B1WC predicts that HgSc2SeTe3 (P1) has a computed electronic band gap of 1.81 eV.